Calculated properties

compound	case	theory	remark	result
dissociation of adsorbed CH₂CC into adsorbed CHCC and an adsorbed H atom on Si-terminated IrSi(011) (axes b < a < c)	-	harmonic transition-state theory on RPBE//rev-vdW-DF2	-	base-10 logarithm of the forward reaction rate constant in s⁻¹ at 200 °C -1.6; base-10 logarithm of the forward reaction rate constant in s⁻¹ at 300 °C 1.0; base-10 logarithm of the forward reaction rate constant in s⁻¹ at 400 °C 2.8; log10(k_rev/s⁻¹) at 300 °C, per site at unit coverages 7.2
dissociative electron ionisation of an isolated PHCl₂ molecule giving neutral PCl₂, H⁺ and 2 outgoing electrons	-	B2GP-PLYP-D3(BJ)//ωB97X-D3(BJ)	not checked against measurements	thermochemical reaction threshold ΔE(0 K) 16.53 eV
bare Ru(0001)	reaction RuCpEt(CO)2 → C9H9O2Ru* + H* (by C-H scission; RuCpEt(CO)2 = dicarbonyl(cyclopentadienyl)(ethyl)ruthenium) at a full inhibitor layer of bis(dimethylamino)dimethylsilane (bound by SiMe2(NMe2)2 → SiC6H17N2* + ½ H2; 1.9 per nm²), 1.57 nm² cell, gas at 10 Pa	transition-state theory on rev-vdW-DF2//r2SCAN+rVV10	not checked against measurements; an unconfirmed saddle; assumes that the H is carried off; the inhibitors move aside, over an unknown barrier; with estimated vibrations	log10(net TOF / s⁻¹) at 150 °C, without competing reactions -9.4; log10(net TOF / s⁻¹) at 250 °C, without competing reactions -8.2; log10(net TOF / s⁻¹) at 350 °C, without competing reactions -7.3
atomic O adsorbed on Rh(211) precovered with 15.0 O per nm²	1.07 nm² cell	r2SCAN+rVV10//rev-vdW-DF2	the same calculation in rev-vdW-DF2 missed its lab check on clean surfaces; the search may have missed a lower arrangement of the layer; the slab's lower magnetic state isn't used	formation energy w.r.t. H₂O(g) + H₂(g) 1.96 eV; ΔΔE_ads vs. clean surface (positive = weaker binding) 1.85 eV
gaseous BBr⁺	doublet, cation of: boron monobromide	ωB97X-D3(BJ)	-	ZPE 0.060 eV; ω_e 965 cm-1
the gas-phase reaction SiH2(NMe2)2 + NH3 → SiH(NH2)(NMe2)2 + H2	-	transition-state theory on CCSD(T)//PBE0-D3(BJ)	not checked against measurements; the barrier from the reactants' complex may be much higher	decadic logarithm of the rate per molecule (s⁻¹) at T = 200 °C with 100 Pa of the co-reactant -14.9; decadic logarithm of the rate per molecule (s⁻¹) at T = 300 °C with 100 Pa of the co-reactant -12.0; decadic logarithm of the rate per molecule (s⁻¹) at T = 400 °C with 100 Pa of the co-reactant -9.9
the reaction N(CH3)3* → CH3N(CH2)CH3* + H* on Mo(110)	-	rev-vdW-DF2	this method missed its lab check	activation barrier relative to the adsorbed reactant 0.59 eV; saddle-point energy with respect to the gaseous reactant -0.59 eV
Si(111) with one H on each top Si atom	etch step (*Si)GeI3 + I(g) → *Si• + GeI4(g) (I• breaking the last Ge-Si back bond, from the Ge side), 1.15 nm² supercell	RPBE//r2SCAN+rVV10	not checked against measurements; without the halogen atom's spin-orbit coupling	energy change of reaction, separated reactants to products after desorption -0.77 eV